We ran r2SCAN+rVV10 on C<sub>14</sub>H<sub>11</sub>ClN<sub>2</sub>OS (#2) and found that its bulk modulus divided by modulus of rigidity is 2.26, its longitudinal sound velocity is 3.53 km/s, its sound velocity v<sub>T</sub> (shear mode) is 1.86 km/s, its mean sound velocity v<sub>m</sub> is 2.08 km/s, its θ<sub>Debye</sub> is 284 K and its κ<sub>L</sub>,min is 0.84 W m-1 K-1. We ran DFT-r2SCAN on CsCuZrS3 (Cmcm) and found that its bulk modulus divided by modulus of rigidity is 1.51, its longitudinal sound velocity is 4.31 km/s, its sound velocity v<sub>T</sub> (shear mode) is 2.56 km/s, its mean sound velocity v<sub>m</sub> is 2.83 km/s, its θ<sub>Debye</sub> is 292 K and its κ<sub>L</sub>,min is 0.63 W m-1 K-1. We ran DFT-r2SCAN on InGaF<sub>4</sub> (#15) and found that its bulk modulus divided by modulus of rigidity is 1.83, its longitudinal sound velocity is 3.72 km/s, its sound velocity v<sub>T</sub> (shear mode) is 2.09 km/s, its mean sound velocity v<sub>m</sub> is 2.33 km/s, its θ<sub>Debye</sub> is 286 K and its κ<sub>L</sub>,min is 0.75 W m-1 K-1. We ran DFT-r2SCAN on BaSrAl<sub>4</sub>O<sub>8</sub> (#162) and found that its bulk modulus divided by modulus of rigidity is 1.97, its longitudinal sound velocity is 6.60 km/s, its sound velocity v<sub>T</sub> (shear mode) is 3.63 km/s, its mean sound velocity v<sub>m</sub> is 4.05 km/s, its θ<sub>Debye</sub> is 505 K and its κ<sub>L</sub>,min is 1.4 W m-1 K-1.